DFT results

h-BN (space group P6₃/mmc, no. 194), Mg at the B position neighboring Si at the B position, at the measured lattice, charge +1, spin 1/2, about C1 symmetry, nucleus: B with 3 N at 1.44 to 1.45 Å, 1.44 Å from the atom with the most spin
functional: r²SCAN on HSE06 geometries
remark: in a test radical the isotropic part was over 25% off the all-electron value
a_iso(¹¹B): -19.0 MHz
b(¹¹B) (A∥ = a + 2b): 4.69 MHz